Computed values

Formula  Symmetry  System  Method  Result
CoFe  Cmmm  (010) facet, film thickness 12.1 Å  GGA-PBE  DOS within ~0.2 eV of E_F 0.939 states/eV per atom; degree of spin polarisation around E_F -65.92 %; highest spin moment of any atom 2.830 μ_B
YScGa4N6  Cm  Zn substituting for Ga (site 2 of 2), 8.33% Zn  DFT-LDA  total spin moment m_s of the cell 0.993 μ_B; highest spin moment of any atom 0.166 μ_B
SnGe3  C2/m  (001) surface, 14.3 Å film, hydrogen-capped  r²SCAN  ionization potential 4.21 eV
Mn2Fe2Ni3Pt9  I4/mmm  -  GGA-PBE  magnetization M 1.21 μ_B/atom